Within HSE, Au on Si's site next to In on Si's site in diamond cubic Si in Fd-3m (charge -1, spin 1/2, about Cs symmetry, nucleus: Si with 4 Si at 2.36 Å, 3.82 Å from the atom with the most spin, mean of 2 alike) (remark: the isotropic part lacks core polarization) is found to have an isotropic ²⁹Si hyperfine coupling a of -23.0 MHz and an axial ²⁹Si hyperfine coupling b (A∥ = a + 2b) of -3.91 MHz.

Fe on Si's site in zinc-blende SiGe in F-43m (an ordered alloy, charge -2, spin 2, about Td symmetry, nucleus: Si with 4 Ge at 2.38 to 2.40 Å, 3.94 Å from the atom with the most spin, mean of 12 alike) was studied in DD-PBE0 on HSE06 geometries (remark: rough, as it's sensitive to the k-mesh; the isotropic part lacks core polarization), where its isotropic ²⁹Si hyperfine coupling a equals -5.97 MHz and its axial ²⁹Si hyperfine coupling b (A∥ = a + 2b) equals -1.03 MHz.